* Si(100)-(2×1):H with H–Si–Si–H dimers, C atom (in C6H10; bonded to 2 H and 2 C; one of 2 alike) of reacted 3-hexyne (inserted into a surface Si-Si bond), coverage 0.85 per nm²: HSE06 ΔSCF on r2SCAN+rVV10 geometries (remark: not checked against measurements; other products may be lower) core-level C 1s binding-energy shift (relative to C bonded to 2 H and 2 C in gaseous hexyne) -1.78 eV
* reactant complex of the gas-phase abstraction Rh(EtCp)(chd) + H → Rh(cyclo[C(CHCH3)CHCHCHCH])(chd) + H2, doublet; chd: 1,3-cyclohexadiene: PBE0-D3(BJ)//ωB97X-D3(BJ) (remark: not checked against measurements) enthalpy at 298 K relative to the separated reactants -108.6 kJ/mol
* NH2NH(a) → NH2N(a) + H(a) on the Rh(111) facet: optB88-vdW//rev-vdW-DF2 (remark: not checked against measurements) reaction energy (each species adsorbed separately) -0.01 eV
* the reaction Ru(PF3)* → Ru* + PF3* on Ru(0001) precovered with 5.9 P per nm², 1.02 nm² cell: r2SCAN+rVV10//rev-vdW-DF2 (remark: this method puts whole depositions too far uphill; the surface itself rearranges; an adsorbed state may be short-lived) reaction energy (each species adsorbed separately) 0.16 eV
* Ir (Fm-3m), under a constant hydrostatic tension of 2 GPa, in tension along [100], other stresses relaxed, stress and strain counted from the hydrostatic state: r²SCAN (remark: past the first instability in r2SCAN) volume change (at 27.5% tensile strain) 14.0 %, volume change (at 30% tensile strain) 15.4 %
* near-interface oxygen vacancy in a-Al2O3/a-InGa3Zn2O8, 1.6 Å into the amorphous InGa3Zn2O8 from interface 2, at a site bonded to 1 Ga + 2 Zn: HSE06 (remark: one site in one model; one charge is only metastable; includes a wider rearrangement of the stack; a lower structure may be missing; this method missed its lab check; includes rebonding) vertical level above valence band of amorphous InGa3Zn2O8 (charge +1 to +2) 1.84 eV, relaxation energy after the vertical transition (charge +1 to +2) 2.75 eV, mass-weighted displacement ΔQ between the charge states (+2/+1) 20.2 amu^½ Å
* CuAu-ordered GaAlAs2 (P-4m2), Cu on Al's site, an ordered alloy: DD-RSH-CAM (remark: may be too deep; less sure for a partly filled d or f shell; this method missed its lab check) transition level above valence band (0/-1) 0.10 eV, transition level below conduction band (0/-1) 1.93 eV, transition level above valence band (-1/-2) 1.31 eV, transition level below conduction band (-1/-2) 0.72 eV
* monoclinic HfO2 (P21/c), interstitial Co: r2SCAN with HSE06 band edges (remark: a lower state may be missing; less sure for a partly filled d or f shell; the host's gap may be too narrow) transition level above valence band (+2/+1) 3.00 eV, transition level below conduction band (+2/+1) 2.69 eV, transition level above valence band (+1/0) 4.19 eV, transition level below conduction band (+1/0) 1.49 eV, transition level above valence band (0/-1) 4.59 eV, transition level below conduction band (0/-1) 1.09 eV
* the gas-phase dissociation CoOF2 → CoOF + F: CCSD(T)//ωB97X-D3(BJ) (remark: not checked against measurements; some of this molecule's thresholds have a large triples correction) bond dissociation energy at 0 K 2.84 eV
* amorphous InGaZnO4 of low density (4.75 g/cm³), O atom (bonded to 2 Ga and 1 Zn; 3.90 Å from the defect) at interstitial H (charge -1; as H on metal; nearest metals Zn at 1.6 Å, In at 2.1 Å, Zn at 2.1 Å, Ga at 3.0 Å and In at 3.2 Å): r²SCAN (remark: such values missed their lab check; a learned potential made the glass; usually not the lowest form at this charge) quadrupole coupling C_Q of ¹⁷O 4.88 MHz, field-gradient asymmetry η 0.31
* zinc-blende SiGe, Nb-on-Si substitution, an ordered alloy, net spin 1 μB at charge 0 and 2 μB at charge -1: HISS (remark: such barriers missed their lab check, and real ones can be far lower) Marcus capture barrier (hole capture at charge -1) 2.33 eV
* gas-phase dissociative electron attachment e⁻ + MoCl3(OMe) → MoCl3⁻ + OCH3: B2GP-PLYP-D3(BJ)//ωB97X-D3(BJ) (remark: not checked against measurements) thermochemical threshold energy at 0 K 1.04 eV